First-principles data

Substitutional P on the Al site (PAl) in sapphire (alumina) (charge -1, spin 1/2, about C3 symmetry, nucleus: Al with 6 O at 1.85 to 1.99 Å, 4.62 Å from the atom with the most spin, mean of 3 alike) was studied in HSE06, where its ²⁷Al C<sub>Q</sub> equals 2.48 MHz, its asymmetry parameter η equals 0.28 and its atomic spin population (Voronoi partitioning) equals 0.001 electrons. Within HSE06, substitutional O on the N site (ON) in aluminum nitride (charge 0, spin 1/2, about Cs symmetry, nucleus: Al with 3 N at 1.86 to 1.87 Å and 1 O at 1.87 Å, 3.2 Å from the atom with the most spin) (remark: this charge is never the stable one) is found to have a ²⁷Al C<sub>Q</sub> of 11.5 MHz, an asymmetry parameter η of 0.15, an atomic spin population (Voronoi partitioning) of 0.010 electrons, a spin-up minus spin-down s occupation in the atom's PAW sphere of 0.002 electrons and a site-projected net spin of p character (PAW sphere) of 0.003 electrons.